Simulation summary

- ordered Si$_{0.5}$Ge$_{0.5}$ (No. 45): PBEsol lattice parameter a 6.769 Å, lattice constant b 6.771 Å, unit-cell edge length c 6.771 Å, volumetric mass density 4.312 g/cm^3, ⟨d$_{NN}$⟩ 2.386 Å, minimum first-shell distance around Si 2.372 Å